Simulation summary

Compound	Space group	Case	Functional	Remark	Result
ordered Si₀.₅Ge₀.₂₅Sn₀.₂₅	Pmm2, No. 25	+3% biaxial strain in the (001) plane	GFN1-xTB (tight binding)	without LO-TO splitting	highest phonon wavenumber at q = 0 (without LO–TO splitting) 433 cm⁻¹
HfWTi2Si4	Pm	+3% biaxial strain in the (010) plane	r2SCAN meta-GGA	-	volume per atom 16 Å³ per atom